At the derived from HSE06, and from the study of a defect (r²SCAN, against HSE06's band edges) level, B substituting for Si in BaSiN2 (Cmce, no. 64) shows a distance of the dopant's acceptor level from the nearer band edge of 0.85 eV.
According to derived from HSE06, and from the study of a defect (r²SCAN, against HSE06's band edges, with one trapped carrier's self-interaction removed), Ga substituting for Ge in rutile GeO2 (P4_2/mnm, no. 136) has a distance of the dopant's acceptor level from the nearer band edge of 0.66 eV.
At the derived from HSE06, and from the study of a defect (r²SCAN, against HSE06's band edges, with one trapped carrier's self-interaction removed) level, Li substituting for Zn in Rb12Zn17GeS24 (C2, no. 5) shows a distance of the dopant's acceptor level from the nearer band edge of 1.11 eV.
According to derived from HSE06, and from the study of a defect (r²SCAN, against HSE06's band edges), Na substituting for Sr in Sr10PbBi4HfO24 (P-1, no. 2) has a distance of the dopant's acceptor level from the nearer band edge of 1.02 eV.
At the derived from HSE06, and from the study of a defect (r²SCAN+rVV10, against HSE06's band edges, with one trapped carrier's self-interaction removed) level, Cs substituting for Ba in Ba2BS6 (P2_1/c, no. 14) shows a distance of the dopant's acceptor level from the nearer band edge of 0.69 eV.
At the derived from HSE06, and from the study of a defect (r²SCAN, against HSE06's band edges, with one trapped carrier's self-interaction removed) level, Be on Al's site in Na4Ag4GaAl7O16 (P3m1) shows a distance of the dopant's acceptor level from the nearer band edge of 0.67 eV.
According to derived from HSE06, and from the study of a defect (r²SCAN+rVV10, against HSE06's band edges, with one trapped carrier's self-interaction removed), As substituting for Se in Ge(SO3)(SeO3) (P2_13, no. 198) has a distance of the dopant's acceptor level from the nearer band edge of 2.34 eV.
According to derived from HSE06, and from the study of a defect (r²SCAN, against HSE06's band edges), Ge substituting for As in TlAlAs2S5 (P1, no. 1) has a distance of the dopant's acceptor level from the nearer band edge of 1.19 eV.
According to derived from HSE06, and from the study of a defect (r²SCAN+rVV10, against HSE06's band edges), Sn on Sb's site in MgSb2S4 (Pnma) has a distance of the dopant's acceptor level from the nearer band edge of 0.74 eV.
According to derived from HSE06, and from the study of a defect (r²SCAN, against HSE06's band edges), Na substituting for Mg in LiMg15Al2Te18 (P-1, no. 2) has a distance of the dopant's acceptor level from the nearer band edge of 1.37 eV.
According to derived from HSE06, and from the study of a defect (r²SCAN, against HSE06's band edges), Be substituting for Al in CsRbTlAlS4 (C2, no. 5) has a distance of the dopant's acceptor level from the nearer band edge of 1.45 eV.
According to derived from HSE06, and from the study of a defect (r²SCAN+rVV10, against HSE06's band edges, with one trapped carrier's self-interaction removed), As substituting for Se in SnGe3(SeO3)8 (P-1, no. 2) has a distance of the dopant's acceptor level from the nearer band edge of 2.78 eV.
At the derived from HSE06, and from the study of a defect (r²SCAN+rVV10, against HSE06's band edges, with one trapped carrier's self-interaction removed) level, Li substituting for Zn in ordered Cd0.25Zn0.75O (Pmn2_1, no. 31) shows a distance of the dopant's acceptor level from the nearer band edge of 0.21 eV.
According to derived from HSE06, and from the study of a defect (r²SCAN+rVV10, against HSE06's band edges, with one trapped carrier's self-interaction removed), Sb on Te's site in TeSe3O (P1) has a distance of the dopant's acceptor level from the nearer band edge of 0.11 eV.
At the derived from HSE06 and from a hydrogen-like model (on r²SCAN+rVV10's band mass) level, Li substituting for Zn in ordered ZnTe0.75Se0.25 (P-43m, no. 215) shows a distance of the dopant's acceptor level from the nearer band edge of 0.08 eV.
At the derived from HSE06, and from the study of a defect (r²SCAN, against HSE06's band edges, with one trapped carrier's self-interaction removed) level, Zr substituting for Ta in Ta2O5 (Pmmn, no. 59) shows a distance of the dopant's acceptor level from the nearer band edge of 0.67 eV.
According to derived from HSE06, and from the study of a defect (r²SCAN, against HSE06's band edges), Be on Al's site in ZnAlPS (Pca21) has a distance of the dopant's acceptor level from the nearer band edge of 0.34 eV.
According to derived from HSE06, and from the study of a defect (r²SCAN+rVV10, against HSE06's band edges), Ge substituting for As in Bi7As9O24 (P1, no. 1) has a distance of the dopant's acceptor level from the nearer band edge of 1.64 eV.
According to derived from HSE06, and from the study of a defect (r²SCAN, against HSE06's band edges, with one trapped carrier's self-interaction removed), B substituting for Si in SiSe2 (I-42d, no. 122) has a distance of the dopant's acceptor level from the nearer band edge of 1.54 eV.
According to derived from HSE06, and from the study of a defect (r²SCAN, against HSE06's band edges, with one trapped carrier's self-interaction removed), Li substituting for Zn in Cs2Zn3S4 (Ibam, no. 72) has a distance of the dopant's acceptor level from the nearer band edge of 0.83 eV.